First-principles data

PBEsol gives Sn2Mo2N5F5 in No. 6 a shortest Sn nearest-neighbour distance of 1.952 angstrom. PBE+D3(BJ) gives HfPtS4 in No. 10 a ΔHf of -0.99 eV/atom.